Simulation summary

Q: What does LDA give for the (010) surface of TiWNi2Si2 (P21/m) (7.2 Å film) (remark: doubtful: it includes the strain energy of another functional's geometry)?
A: The γ_surf is 3.01 J m-2.

Q: What does PET-OMAD-S (machine-learned potential) give for the (11-20) surface of Sc2GeTe (R3m) (4.0 Å film)?
A: The γ_surf is 1.06 J m-2.

Q: What does LDA give for the (0001) surface of TiMo4 (R-3m) (9.1 Å film) (remark: doubtful: it includes the strain energy of another functional's geometry)?
A: The γ_surf is 3.26 J m-2.

Q: What does HSE06 give for intermetallic CaY5Ru4 (101) (P4/mmm) (t_film = 10.0 Å) (remark: doubtful: it includes the strain energy of another functional's geometry)?
A: The γ_surf is 1.68 J m-2.